BaLi<sub>2</sub>Mg<sub>2</sub>Si<sub>2</sub>(10-10) surface (space group No. 166), t<sub>film</sub> = 5.2 Å by HSE06 => density of electronic states g(E) within roughly 0.2 eV on either side of the Fermi level 0.262 states/eV per atom
NaCrF6 (space group Fm-3m) by r2SCAN (remark: doubtful: the run may have ended in a false, metastable or unconverged electronic or spin state) => density of electronic states g(E) within roughly 0.2 eV on either side of the Fermi level 0.969 states/eV per atom
Cu<sub>3</sub>Ni (space group No. 59) by HSE12s => density of electronic states g(E) within roughly 0.2 eV on either side of the Fermi level 0.245 states/eV per atom
Al<sub>4</sub>Ge<sub>2</sub>RhY(11-20) surface (space group No. 166), t<sub>film</sub> = 4.1 Å by r2SCAN => density of electronic states g(E) within roughly 0.2 eV on either side of the Fermi level 0.275 states/eV per atom
Ti2RhSi2 (space group P4/mbm), (100) surface, 6.1 Å film by LDA => density of electronic states g(E) within roughly 0.2 eV on either side of the Fermi level 0.847 states/eV per atom
Mn3Co2, (001) film, about 9 Å thick ({11-21} on the underlying hexagonal axes), with Ni for the outermost Co by PBEsol (remark: doubtful) => density of electronic states g(E) within roughly 0.2 eV on either side of the Fermi level 1.280 states/eV per atom, electron spin polarization in an energy window around E<sub>F</sub> -4.99 %, highest spin moment of any atom 3.328 μB
C<sub>5</sub>Hf<sub>2</sub>NbTa<sub>2</sub>(1 1 0) surface (space group No. 139), t<sub>film</sub> = 9.0 Å by r2SCAN+D3(BJ)-ATM => density of electronic states g(E) within roughly 0.2 eV on either side of the Fermi level 0.195 states/eV per atom
TiTaMn, (110) film, about 11 Å thick, with V for the outermost Mn by r2SCAN => density of electronic states g(E) within roughly 0.2 eV on either side of the Fermi level 1.063 states/eV per atom